First-principles data

HgSnCl₆ (R3̄) by DFT-LDA → Debye temperature from elastic constants 192.5 K
Sc₂GeTe (R3m) by DFT (PBEsol) → Debye temperature from elastic constants 303.3 K
LiGeP (P3m1) by DFT (PBEsol) → Debye temperature from elastic constants 339.9 K
MgAuZn₂ (I4/mmm) by HSE06 hybrid DFT → Debye temperature from elastic constants 258.7 K